| Compound | Space group | System | Functional | Result | observed |
|---|---|---|---|---|---|
| rock-salt tantalum(IV) carbide | - | - | DFT (LDA) | ρ 14.90 g/cm3; average nearest-neighbor distance ⟨dNN⟩ 2.207 Å; lattice parameter a 4.414 Å; minimum Ta–neighbor distance d_min 2.207 Å | density = 14800 kg/m³ (rock salt), a = 4.45 Å |
| W3MoTe8 | - | sheet | DFT-r2SCAN | electron affinity χ 3.80 eV | - |
| trigonal CdHgSTe | P3m1 | -0.8% equibiaxial strain in (0001) | DFT-PBEsol | lattice parameter a 4.338 Å; c 7.219 Å; ρ 6.672 g/cm3; average nearest-neighbor distance ⟨dNN⟩ 2.599 Å; d_min(Cd–first shell) 2.513 Å; d_max from Cd to its first coordination shell 2.756 Å | - |
| MgCdZnO3 | P3m1 | -3% biaxial strain in the (0001) plane, other dimensions held | LDA (VWN) | hole conductivity effective mass (directional harmonic mean) 1.039 mₑ | - |